Task: estimate the HSE06 result for K4CdP2 in R-3m.
Answer: magnetic moment per atom 0.00 μ_B/atom

Task: estimate the r2SCAN result for V4NiZnB4 in Pmm2.
Answer: magnetic moment per atom 0.00 μ_B/atom

Task: estimate the r2SCAN+U result for RbNiFeF7 in Pc.
Answer: magnetic moment per atom 0.00 μ_B/atom

Q: What does PBE give for Hf4Ir3 in I-43d?
A: The magnetic moment per atom is 0.00 μ_B/atom.

Q: What does r2SCAN give for La4Pb5 in C2/m?
A: The magnetic moment per atom is 0.00 μ_B/atom.

Q: What does r2SCAN+D4 give for PH4F in P4/nmm?
A: The magnetic moment per atom is 0.00 μ_B/atom.

Q: What does r2SCAN+D4 give for I6BrCl in P-1?
A: The magnetic moment per atom is 0.00 μ_B/atom.

Q: What does r2SCAN+rVV10 give for NaSrSb in P-62m?
A: The magnetic moment per atom is 0.00 μ_B/atom.

Task: estimate the r2SCAN result for YNi6B4 in P-6m2.
Answer: magnetic moment per atom 0.00 μ_B/atom

Q: What does r2SCAN give for Na3Au5Si2 in P-3m1?
A: The magnetic moment per atom is 0.00 μ_B/atom.

Task: estimate the r2SCAN result for Rb2LiWBr6 in R3m.
Answer: magnetic moment per atom 0.00 μ_B/atom

Q: What does r2SCAN+U give for BaFe4O7 in P312?
A: The magnetic moment per atom is 0.00 μ_B/atom.